Crystal, Symmetry, Case, Method, Remark, ΔE_f [eV atom⁻¹], experiment
tetragonal Er₈FeGe₂Sb₄, No. 121, -, PBE, -, -0.65, -
monoclinic W₂S₃Se, No. 8, -, PBE+D3(BJ), -, -0.86, -
tetragonal Sr₂ZrNbO₆, No. 123, initial space group P4/mmm, MACE-MPA-0 (machine-learned potential), -, -3.11, -
rhombohedral In₅P₄As, No. 160, -, LDA, -, -0.20, -
Ga3Al3As5P, P3m1, -, PBE, -, -0.43, -
orthorhombic ScNbMo₂Fe₂, No. 44, -, TPSS, doubtful: it includes the strain energy of another functional's geometry, 0.01, -
rhombohedral LuGaAl₂O₆, No. 146, -, PBEsol, doubtful: it includes the strain energy of another functional's geometry, -2.86, -
hexagonal TaWMo₂C₄, No. 187, -, PBEsol, -, -0.07, -
tetragonal Na₂Zn, No. 140, -, MACE-MPA-0 (machine-learned potential), doubtful: it relaxed to a cell whose proportions differ from the given one's by over 8%, 0.01, -
cubic Sr₂TiHfO₆, No. 225, -, MACE-MPA-0 (machine-learned potential), -, -3.40, -
BaCdSbF, P4/nmm, -, RPBE, -, -1.76, -
rhombohedral La₂Ag₄CdGa, No. 166, -, PBEsol, doubtful: it includes the strain energy of another functional's geometry, -0.26, -
NaI, Fm-3m, -, PBE+D3(BJ), -, -1.54, "formation enthalpy -287.8 kJ/mol, or -1.491 eV/atom (298 K)"
monoclinic HfNbGe₂Si₂, No. 5, -, PBE, -, -0.43, -
orthorhombic MoCr₂Si₆, No. 21, -, PET-OMat-S (machine-learned potential), -, -0.35, -
trigonal Hg₂ZnSTe₂, No. 156, -, PET-OMat-S (machine-learned potential), -, -0.21, -
monoclinic HfGeN₂, No. 12, -, WC, doubtful: it includes the strain energy of another functional's geometry, -1.05, -
Hg2PbP2, P-4m2, -, LDA, -, 0.16, -
orthorhombic In₂PAs, No. 25, -, PBE, -, -0.23, -
trigonal Pt₄SSeTe₆, No. 156, -, LDA, doubtful: it includes the strain energy of another functional's geometry, -0.04, -
orthorhombic Ba₂BiNbO₆, No. 38, -, SevenNet-0 (machine-learned potential), -, -2.40, -
La2YLuO6, Pm, -, MACE-MPA-0 (machine-learned potential), -, -3.63, -
monoclinic WMoN₂, No. 9, -, PET-OMat-S (machine-learned potential), -, -0.39, -
orthorhombic HfTa₃Si₄, No. 25, -, LDA, -, -0.37, -